{"compound": "monoclinic NaCoH2BP2O9", "space_group": "P21/c", "method": "r2SCAN+U", "density-of-states mass of conduction electrons [m_0]": 20, "electron effective density of states (Nc) at 300 K [per cm³]": 2.3e+21, "splitting between the lowest CB and the next like-spin CB [eV]": 0.00, "energy of the opposite-spin conduction band minimum above the CBM [eV]": 1.26, "hole mass [m_0]": 19, "hole density-of-states effective mass [m_0]": 8.0}
{"compound": "rhombohedral RbNaNi2Cl8", "space_group": "R-3", "method": "HSE", "computed smallest valence-to-conduction band separation at the same k-point [eV]": 2.62}
{"compound": "monoclinic Mn2AuBr8", "space_group": "C2/m", "method": "r2SCAN+U+rVV10", "average Mn Bader charge [e]": 1.38, "average Au Bader charge [e]": 0.54, "average Br Bader charge [e]": -0.41}
{"compound": "Mg14ZrZn", "space_group": "P-6m2", "method": "r²SCAN", "width of the photon-energy range with hyperbolic dispersion [eV]": 0.00, "average imaginary part of the interband relative permittivity (800–2500 nm)": 75}